zinc-blende GeSi in F-43m, K on Si's site / r²SCAN (remark: this charge state isn't settled) / distance between K and its nearest neighbor Ge in the -2 charge state: 2.95 Å / off-center displacement of K (charge state -2): 1.37 Å
diamond-cubic germanium, substitutional potassium atom / HSE06 / distance between K and its nearest neighbor Ge in the -1 charge state: 2.78 Å / off-center displacement of K (charge state -1): 1.46 Å / distance between K and its nearest neighbor Ge in the -2 charge state: 2.78 Å / off-center displacement of K (charge state -2): 1.44 Å / distance between K and its nearest neighbor Ge in the -3 charge state: 2.85 Å / off-center displacement of K (charge state -3): 1.39 Å